DFT results

| compound | space group | case | method | result |
|---|---|---|---|---|
| AgZn2AlSe4 | I-42m | - | r2SCAN+rVV10 | κ_L along the highest-κ direction at room temperature (r2SCAN, BTE) 3.14 W m⁻¹ K⁻¹ |
| Ag2InGaTe4 | I-4 | - | DFT-r2SCAN | κ_L along the highest-κ direction at room temperature (r2SCAN, BTE) 1.68 W m⁻¹ K⁻¹ |
| CuCd₂AlTe₄ | I4̄2m, tetragonal | temperature: 300, grain: 50 | r2SCAN+rVV10 | κ_L along the highest-κ direction at room temperature (r2SCAN, BTE) 4.62 W m⁻¹ K⁻¹; κ_L (avg., isotopically pure, 300 K, r2SCAN-BTE) 4.36 W m⁻¹ K⁻¹; four-phonon scattering rate of heat-carrying phonons normalized to their total rate at room temperature (Boltzmann equation, r2SCAN functional) 19.2 %; phonon mean free path at 50% cumulative lattice thermal conductivity at room temperature (BTE, r2SCAN) 97.2 nm; aa component of the lattice thermal conductivity tensor at room temperature (BTE with r2SCAN force constants) 4.62 W m⁻¹ K⁻¹; b-axis lattice thermal conductivity at room temperature from the Boltzmann transport equation with r2SCAN 4.62 W m⁻¹ K⁻¹ |
| spinel Y₂MgTe₄ | - | - | DFT-r2SCAN | κ_L along the highest-κ direction at room temperature (r2SCAN, BTE) 3.85 W m⁻¹ K⁻¹ |
| spinel cadmium indate | - | - | DFT-r2SCAN | κ_L along the highest-κ direction at room temperature (r2SCAN, BTE) 16.59 W m⁻¹ K⁻¹ |
| Ca₅Sn₂As₆ | Pbam, orthorhombic | - | r2SCAN+rVV10 | κ_L along the highest-κ direction at room temperature (r2SCAN, BTE) 2.08 W m⁻¹ K⁻¹; increase in lattice thermal conductivity on isotopic purification at room temperature (dispersion-corrected r2SCAN) 0.84 % |
| holmium oxysulfide (Ho₂O₂S) | P3̄m1, trigonal | - | r2SCAN+rVV10 | κ_L along the highest-κ direction at room temperature (r2SCAN, BTE) 20.06 W m⁻¹ K⁻¹ |
| β-lithium gallate | - | - | DFT-r2SCAN | κ_L along the highest-κ direction at room temperature (r2SCAN, BTE) 23.31 W m⁻¹ K⁻¹ |
| AcTaO₄ | Cmc2₁, orthorhombic | - | DFT-r2SCAN | κ_L along the highest-κ direction at room temperature (r2SCAN, BTE) 5.31 W m⁻¹ K⁻¹ |
| CaBeO₂ | P3₁21, trigonal | - | DFT-r2SCAN | κ_L along the highest-κ direction at room temperature (r2SCAN, BTE) 10.54 W m⁻¹ K⁻¹ |
| Mg₃CdO₄ | Pmn2₁, orthorhombic | - | DFT-r2SCAN | κ_L along the highest-κ direction at room temperature (r2SCAN, BTE) 25.23 W m⁻¹ K⁻¹ |
| MgCdTeS | P3m1, trigonal | - | r2SCAN+rVV10 | κ_L along the highest-κ direction at room temperature (r2SCAN, BTE) 7.94 W m⁻¹ K⁻¹ |
| X2-scandium oxyorthosilicate | C2/c, monoclinic | - | DFT-r2SCAN | κ_L along the highest-κ direction at room temperature (r2SCAN, BTE) 4.03 W m⁻¹ K⁻¹ |
| Mg₇SiN₆ | Ibam, orthorhombic | - | DFT-r2SCAN | κ_L along the highest-κ direction at room temperature (r2SCAN, BTE) 9.26 W m⁻¹ K⁻¹ |
| actinium nitride (AcN) | P6₃mc, hexagonal | temperature: 300, grain: 2 | r2SCAN+rVV10 | κ_L along the highest-κ direction at room temperature (r2SCAN, BTE) 26.71 W m⁻¹ K⁻¹; κ_L (avg., isotopically pure, 300 K, r2SCAN-BTE) 22.21 W m⁻¹ K⁻¹; four-phonon scattering rate of heat-carrying phonons normalized to their total rate at room temperature (Boltzmann equation, r2SCAN functional) 5.2 %; phonon mean free path at 50% cumulative lattice thermal conductivity at room temperature (BTE, r2SCAN) 49.6 nm; aa component of the lattice thermal conductivity tensor at room temperature (BTE with r2SCAN force constants) 19.93 W m⁻¹ K⁻¹; b-axis lattice thermal conductivity at room temperature from the Boltzmann transport equation with r2SCAN 19.93 W m⁻¹ K⁻¹ |
| CaO₃ | Aea2, orthorhombic | - | DFT-r2SCAN | κ_L along the highest-κ direction at room temperature (r2SCAN, BTE) 3.15 W m⁻¹ K⁻¹ |
| MgCdTe₂ | P4̄m2, tetragonal | - | DFT-r2SCAN | κ_L along the highest-κ direction at room temperature (r2SCAN, BTE) 6.25 W m⁻¹ K⁻¹ |
| Ga₂SbP | I4̄2d, tetragonal | - | r2SCAN+rVV10 | κ_L along the highest-κ direction at room temperature (r2SCAN, BTE) 28.51 W m⁻¹ K⁻¹ |
| Tb₃GaO₆ | Cmc2₁, orthorhombic | - | DFT-r2SCAN | κ_L along the highest-κ direction at room temperature (r2SCAN, BTE) 7.21 W m⁻¹ K⁻¹ |
| NaDyO2 | I41/amd | temperature: 300 | DFT-r2SCAN | κ_L along the highest-κ direction at room temperature (r2SCAN, BTE) 7.05 W m⁻¹ K⁻¹; κ_L (avg., isotopically pure, 300 K, r2SCAN-BTE) 6.64 W m⁻¹ K⁻¹; Γ_4ph/Γ_total of heat-carrying phonons (r2SCAN, 300 K) 25.2 %; phonon mean free path at 50% cumulative lattice thermal conductivity at room temperature (BTE, r2SCAN) 87.3 nm; aa component of the lattice thermal conductivity tensor at room temperature (BTE with r2SCAN force constants) 7.05 W m⁻¹ K⁻¹; b-axis lattice thermal conductivity at room temperature from the Boltzmann transport equation with r2SCAN 7.05 W m⁻¹ K⁻¹ |
| HZO (HfZrO₄) | P2₁, monoclinic | - | DFT-r2SCAN | κ_L along the highest-κ direction at room temperature (r2SCAN, BTE) 10.10 W m⁻¹ K⁻¹ |
| Zn₅Te₄Se | P3m1, trigonal | - | DFT-r2SCAN | κ_L along the highest-κ direction at room temperature (r2SCAN, BTE) 9.93 W m⁻¹ K⁻¹ |
| SrZn₂O₃ | Immm, orthorhombic | - | DFT-r2SCAN | κ_L along the highest-κ direction at room temperature (r2SCAN, BTE) 5.00 W m⁻¹ K⁻¹; r2SCAN gain in phonon thermal conductivity at room temperature with all elements monoisotopic 0.6 % |
| stillwellite-type NdSiBO₅ | P3₁, trigonal | - | DFT-r2SCAN | κ_L along the highest-κ direction at room temperature (r2SCAN, BTE) 6.14 W m⁻¹ K⁻¹ |